Calculated properties

Formula & Symmetry & Case & Method & Result \\
\hline
K4Sr28Sn11Bi28 & P-4, tetragonal & - & r2SCAN+rVV10 & lattice thermal conductivity along the most conductive direction at 300 K (BTE, r2SCAN) 0.28 W/(m·K) \\
Cs4Ba3Bi(CO3)4SeF3 & P-6m2, hexagonal & (0001) facet & r2SCAN+rVV10 & γ_surf 0.30 J/m² \\